First-principles data

1. freestanding (011)-oriented ZrO2 thin film 8 cation layers thick, cut from the ferroelectric orthorhombic Pca2_1 phase, polar axis c, with 3 H2O taken up on each face and 1 × (H⁺ taken off on the positive face and H⁺ added on the negative face) per 38 Å² cell: LDA on r²SCAN+rVV10 geometries (remark: not checked against measurements) surface energy γ (mean of both faces, relative to the crystal and free H2O at 0 K) -0.5 J/m^2, ΔE vs. bulk m-phase (P21/c) and free H2O at 0 K -103.1 meV per cation, polymorph energy of the bulk from which the slab was cut, measured from the monoclinic (P21/c) bulk 40.1 meV per cation